Computed values

HISS run on rutile ruthenium dioxide finished: density of electronic states g(E) within roughly 0.4 eV on either side of the Fermi level = 0.092 states/eV per atom
WC run on tetragonal Ag3Ti (I4/mmm, no. 139) finished: density of electronic states g(E) within roughly 0.4 eV on either side of the Fermi level = 0.881 states/eV per atom, spin polarization near the Fermi level = 17.85 %, maximum site-projected spin moment = 0.481 μB